Computed values

According to rev-vdW-DF2, the band of the Si-O stretch of OH bonded to Si (mixed with the bend of OH bonded to Si; motion of the slab's own bonds; 5 modes per cell) at the reacting site before the step Y-O-H* + HfCl4 → Y-O-HfCl3* + HCl (earlier: YCp3 binds at O-H and loses Cp as CpH, then H2O replaces the grafted group's Cp with OH, releasing CpH (twice)) on α-cristobalite SiO2(101) with 4.9 single silanols per nm² (1.6 nm² cell) (remark: such values missed their lab check in r2SCAN+rVV10; one OH had gained or lost an atom beforehand, which the equation doesn't show) has an intensity-weighted mean harmonic frequency of 904 cm⁻¹.